First-principles data

| Compound | Symmetry | Theory | Result |
|---|---|---|---|
| SrCa8As6 | R-3 | r2SCAN+rVV10 | 298 K rms displacement ⟨u_c²⟩^(1/2) of strontium atoms 0.103 Å; rms displacement of Sr perpendicular to c at 298 K 0.115 Å; 298 K rms displacement ⟨u_c²⟩^(1/2) of calcium atoms 0.128 Å; rms displacement of Ca perpendicular to c at 298 K 0.111 Å; 298 K rms displacement ⟨u_c²⟩^(1/2) of arsenic atoms 0.117 Å; rms displacement of As perpendicular to c at 298 K 0.100 Å |
| Cs3(B12H12)I | R-3m | r2SCAN meta-GGA | 298 K rms displacement ⟨u_c²⟩^(1/2) of cesium atoms 0.202 Å; rms displacement of Cs perpendicular to c at 298 K 0.220 Å; 298 K rms displacement ⟨u_c²⟩^(1/2) of boron atoms 0.159 Å; rms displacement of B perpendicular to c at 298 K 0.157 Å; 298 K rms displacement ⟨u_c²⟩^(1/2) of hydrogen atoms 0.221 Å; rms displacement of H perpendicular to c at 298 K 0.216 Å |
| Sc3Ni2Si3 | Cmcm | r2SCAN meta-GGA | rms displacement of Si along the a axis at 298 K 0.067 Å; rms displacement of Si along the b axis at 298 K 0.080 Å; 298 K rms displacement ⟨u_c²⟩^(1/2) of silicon atoms 0.073 Å |
| LiSr3SbO6 | R-3c | r2SCAN meta-GGA | 298 K rms displacement ⟨u_c²⟩^(1/2) of oxygen atoms 0.100 Å; rms displacement of O perpendicular to c at 298 K 0.096 Å |
| orthorhombic CuS | - | r2SCAN meta-GGA | rms displacement of Cu along the a axis at 298 K 0.130 Å; rms displacement of Cu along the b axis at 298 K 0.129 Å; 298 K rms displacement ⟨u_c²⟩^(1/2) of copper atoms 0.163 Å; rms displacement of S along the a axis at 298 K 0.114 Å; rms displacement of S along the b axis at 298 K 0.113 Å; 298 K rms displacement ⟨u_c²⟩^(1/2) of sulfur atoms 0.091 Å |
| Ni2Mo3O8 | P6_3mc | r2SCAN+U | 298 K rms displacement ⟨u_c²⟩^(1/2) of nickel atoms 0.064 Å; rms displacement of Ni perpendicular to c at 298 K 0.072 Å; 298 K rms displacement ⟨u_c²⟩^(1/2) of molybdenum atoms 0.060 Å; rms displacement of Mo perpendicular to c at 298 K 0.053 Å; 298 K rms displacement ⟨u_c²⟩^(1/2) of oxygen atoms 0.073 Å; rms displacement of O perpendicular to c at 298 K 0.070 Å |
| MgHf2O5 | Cmcm | r2SCAN meta-GGA | rms displacement of Mg along the a axis at 298 K 0.088 Å; rms displacement of Mg along the b axis at 298 K 0.073 Å; 298 K rms displacement ⟨u_c²⟩^(1/2) of magnesium atoms 0.070 Å; rms displacement of Hf along the a axis at 298 K 0.056 Å; rms displacement of Hf along the b axis at 298 K 0.058 Å; 298 K rms displacement ⟨u_c²⟩^(1/2) of hafnium atoms 0.060 Å |
| Ba3CrZr2O9 | C2/m | r2SCAN+U | rms displacement of Ba along the a axis at 298 K 0.075 Å; rms displacement of Ba along the b axis at 298 K 0.075 Å; 298 K rms displacement ⟨u_c²⟩^(1/2) of barium atoms 0.076 Å; rms displacement of Cr along the a axis at 298 K 0.056 Å; rms displacement of Cr along the b axis at 298 K 0.058 Å; 298 K rms displacement ⟨u_c²⟩^(1/2) of chromium atoms 0.058 Å |
| Y2Cu2O2TeS | P4mm | r2SCAN meta-GGA | 298 K rms displacement ⟨u_c²⟩^(1/2) of tellurium atoms 0.098 Å; rms displacement of Te perpendicular to c at 298 K 0.096 Å; 298 K rms displacement ⟨u_c²⟩^(1/2) of sulfur atoms 0.091 Å; rms displacement of S perpendicular to c at 298 K 0.105 Å |
| CuScS2 | P3m1 | r2SCAN meta-GGA | 298 K rms displacement ⟨u_c²⟩^(1/2) of copper atoms 0.097 Å; rms displacement of Cu perpendicular to c at 298 K 0.118 Å; 298 K rms displacement ⟨u_c²⟩^(1/2) of scandium atoms 0.095 Å; rms displacement of Sc perpendicular to c at 298 K 0.084 Å; 298 K rms displacement ⟨u_c²⟩^(1/2) of sulfur atoms 0.081 Å; rms displacement of S perpendicular to c at 298 K 0.084 Å |
| C4H12O14P2Zn | P-1 | r2SCAN+rVV10 | rms displacement of Zn along the a axis at 298 K 0.103 Å; rms displacement of Zn along the b axis at 298 K 0.098 Å; 298 K rms displacement ⟨u_c²⟩^(1/2) of zinc atoms 0.120 Å; rms displacement of H along the a axis at 298 K 0.186 Å; rms displacement of H along the b axis at 298 K 0.188 Å; 298 K rms displacement ⟨u_c²⟩^(1/2) of hydrogen atoms 0.192 Å |
| HfTi2Pt4Sb4 | I-42m | r2SCAN meta-GGA | 298 K rms displacement ⟨u_c²⟩^(1/2) of antimony atoms 0.071 Å; rms displacement of Sb perpendicular to c at 298 K 0.072 Å |
| SrNi3(CO3)4 | R32 | r2SCAN+U | 298 K rms displacement ⟨u_c²⟩^(1/2) of oxygen atoms 0.115 Å; rms displacement of O perpendicular to c at 298 K 0.093 Å |
| BiSc2IrO8 | Cmmm | r2SCAN meta-GGA | rms displacement of Bi along the a axis at 298 K 0.059 Å; rms displacement of Bi along the b axis at 298 K 0.072 Å; 298 K rms displacement ⟨u_c²⟩^(1/2) of bismuth atoms 0.050 Å; rms displacement of Sc along the a axis at 298 K 0.074 Å; rms displacement of Sc along the b axis at 298 K 0.068 Å; 298 K rms displacement ⟨u_c²⟩^(1/2) of scandium atoms 0.060 Å |
| Mn2VS4 | P-1 | r2SCAN meta-GGA | rms displacement of Mn along the a axis at 298 K 0.109 Å; rms displacement of Mn along the b axis at 298 K 0.087 Å; 298 K rms displacement ⟨u_c²⟩^(1/2) of manganese atoms 0.085 Å; rms displacement of V along the a axis at 298 K 0.092 Å; rms displacement of V along the b axis at 298 K 0.082 Å; 298 K rms displacement ⟨u_c²⟩^(1/2) of vanadium atoms 0.085 Å |
| CsNiBr3 | P63/mmc | r2SCAN+U+rVV10 | 298 K rms displacement ⟨u_c²⟩^(1/2) of cesium atoms 0.182 Å; rms displacement of Cs perpendicular to c at 298 K 0.151 Å; 298 K rms displacement ⟨u_c²⟩^(1/2) of nickel atoms 0.119 Å; rms displacement of Ni perpendicular to c at 298 K 0.125 Å; 298 K rms displacement ⟨u_c²⟩^(1/2) of bromine atoms 0.135 Å; rms displacement of Br perpendicular to c at 298 K 0.134 Å |
| Cu3PS4 | I-42m | r2SCAN meta-GGA | 298 K rms displacement ⟨u_c²⟩^(1/2) of copper atoms 0.116 Å; rms displacement of Cu perpendicular to c at 298 K 0.120 Å; 298 K rms displacement ⟨u_c²⟩^(1/2) of phosphorus atoms 0.079 Å; rms displacement of P perpendicular to c at 298 K 0.080 Å; 298 K rms displacement ⟨u_c²⟩^(1/2) of sulfur atoms 0.091 Å; rms displacement of S perpendicular to c at 298 K 0.090 Å |
| La2AlVO6 | P21/c | r2SCAN+U | rms displacement of La along the a axis at 298 K 0.067 Å; rms displacement of La along the b axis at 298 K 0.072 Å; 298 K rms displacement ⟨u_c²⟩^(1/2) of lanthanum atoms 0.069 Å; rms displacement of Al along the a axis at 298 K 0.057 Å; rms displacement of Al along the b axis at 298 K 0.057 Å; 298 K rms displacement ⟨u_c²⟩^(1/2) of aluminum atoms 0.058 Å |
| Sm2ThS5 | Pnma | r2SCAN meta-GGA | rms displacement of Sm along the a axis at 298 K 0.088 Å; rms displacement of Sm along the b axis at 298 K 0.089 Å; 298 K rms displacement ⟨u_c²⟩^(1/2) of samarium atoms 0.085 Å; rms displacement of Th along the a axis at 298 K 0.082 Å; rms displacement of Th along the b axis at 298 K 0.068 Å; 298 K rms displacement ⟨u_c²⟩^(1/2) of thorium atoms 0.075 Å |
| Na2HPO3 | P2_1/c | r2SCAN meta-GGA | rms displacement of P along the a axis at 298 K 0.102 Å; rms displacement of P along the b axis at 298 K 0.098 Å; 298 K rms displacement ⟨u_c²⟩^(1/2) of phosphorus atoms 0.090 Å; rms displacement of O along the a axis at 298 K 0.129 Å; rms displacement of O along the b axis at 298 K 0.130 Å; 298 K rms displacement ⟨u_c²⟩^(1/2) of oxygen atoms 0.113 Å |
| Li-exchanged natrolite (Li2Al2Si3O10·2H2O) | - | r2SCAN meta-GGA | rms displacement of H along the a axis at 298 K 0.201 Å; rms displacement of H along the b axis at 298 K 0.217 Å; 298 K rms displacement ⟨u_c²⟩^(1/2) of hydrogen atoms 0.227 Å; rms displacement of Si along the a axis at 298 K 0.084 Å; rms displacement of Si along the b axis at 298 K 0.085 Å; 298 K rms displacement ⟨u_c²⟩^(1/2) of silicon atoms 0.081 Å |
| BaAuSn3 | I4mm | r2SCAN meta-GGA | 298 K rms displacement ⟨u_c²⟩^(1/2) of barium atoms 0.124 Å; rms displacement of Ba perpendicular to c at 298 K 0.129 Å; 298 K rms displacement ⟨u_c²⟩^(1/2) of gold atoms 0.112 Å; rms displacement of Au perpendicular to c at 298 K 0.124 Å; 298 K rms displacement ⟨u_c²⟩^(1/2) of tin atoms 0.108 Å; rms displacement of Sn perpendicular to c at 298 K 0.112 Å |
| Pd9Si2 | Pnma | r2SCAN meta-GGA | rms displacement of Pd along the a axis at 298 K 0.083 Å; rms displacement of Pd along the b axis at 298 K 0.084 Å; 298 K rms displacement ⟨u_c²⟩^(1/2) of palladium atoms 0.084 Å; rms displacement of Si along the a axis at 298 K 0.101 Å; rms displacement of Si along the b axis at 298 K 0.102 Å; 298 K rms displacement ⟨u_c²⟩^(1/2) of silicon atoms 0.075 Å |
| Er2Cu(SO4)2(TeO3)2 | P-1 | r2SCAN meta-GGA | rms displacement of Er along the a axis at 298 K 0.076 Å; rms displacement of Er along the b axis at 298 K 0.075 Å; 298 K rms displacement ⟨u_c²⟩^(1/2) of erbium atoms 0.079 Å; rms displacement of Cu along the a axis at 298 K 0.072 Å; rms displacement of Cu along the b axis at 298 K 0.095 Å; 298 K rms displacement ⟨u_c²⟩^(1/2) of copper atoms 0.088 Å |
| ThCr2Si2-type LaCo2Si2 | I4/mmm | r2SCAN meta-GGA | 298 K rms displacement ⟨u_c²⟩^(1/2) of lanthanum atoms 0.076 Å; rms displacement of La perpendicular to c at 298 K 0.070 Å; 298 K rms displacement ⟨u_c²⟩^(1/2) of cobalt atoms 0.076 Å; rms displacement of Co perpendicular to c at 298 K 0.068 Å; 298 K rms displacement ⟨u_c²⟩^(1/2) of silicon atoms 0.093 Å; rms displacement of Si perpendicular to c at 298 K 0.068 Å |
| LiNiAsO4 | Pnma | r2SCAN+U | rms displacement of Li along the a axis at 298 K 0.163 Å; rms displacement of Li along the b axis at 298 K 0.127 Å; 298 K rms displacement ⟨u_c²⟩^(1/2) of lithium atoms 0.109 Å; rms displacement of Ni along the a axis at 298 K 0.068 Å; rms displacement of Ni along the b axis at 298 K 0.071 Å; 298 K rms displacement ⟨u_c²⟩^(1/2) of nickel atoms 0.071 Å |
| Ba2Zn2As2O | C2/m | r2SCAN meta-GGA | rms displacement of Ba along the a axis at 298 K 0.097 Å; rms displacement of Ba along the b axis at 298 K 0.105 Å; 298 K rms displacement ⟨u_c²⟩^(1/2) of barium atoms 0.102 Å; rms displacement of Zn along the a axis at 298 K 0.097 Å; rms displacement of Zn along the b axis at 298 K 0.095 Å; 298 K rms displacement ⟨u_c²⟩^(1/2) of zinc atoms 0.113 Å |
| CaCuIn2 | Cmcm | r2SCAN meta-GGA | rms displacement of Ca along the a axis at 298 K 0.106 Å; rms displacement of Ca along the b axis at 298 K 0.103 Å; 298 K rms displacement ⟨u_c²⟩^(1/2) of calcium atoms 0.111 Å; rms displacement of Cu along the a axis at 298 K 0.097 Å; rms displacement of Cu along the b axis at 298 K 0.108 Å; 298 K rms displacement ⟨u_c²⟩^(1/2) of copper atoms 0.107 Å |
| MgZn2CrN4 | Pmn2_1 | r2SCAN meta-GGA | rms displacement of Mg along the a axis at 298 K 0.076 Å; rms displacement of Mg along the b axis at 298 K 0.080 Å; 298 K rms displacement ⟨u_c²⟩^(1/2) of magnesium atoms 0.086 Å; rms displacement of Zn along the a axis at 298 K 0.079 Å; rms displacement of Zn along the b axis at 298 K 0.077 Å; 298 K rms displacement ⟨u_c²⟩^(1/2) of zinc atoms 0.079 Å |
| CdS | P6_3mc | r2SCAN+rVV10 | 298 K rms displacement ⟨u_c²⟩^(1/2) of cadmium atoms 0.141 Å; rms displacement of Cd perpendicular to c at 298 K 0.137 Å; 298 K rms displacement ⟨u_c²⟩^(1/2) of sulfur atoms 0.126 Å; rms displacement of S perpendicular to c at 298 K 0.123 Å |
| MgCr2SnSe6 | R3 | r2SCAN meta-GGA | 298 K rms displacement ⟨u_c²⟩^(1/2) of selenium atoms 0.093 Å; rms displacement of Se perpendicular to c at 298 K 0.085 Å |
| alpha-Li5GaO4 | - | r2SCAN meta-GGA | rms displacement of O along the a axis at 298 K 0.080 Å; rms displacement of O along the b axis at 298 K 0.080 Å; 298 K rms displacement ⟨u_c²⟩^(1/2) of oxygen atoms 0.081 Å |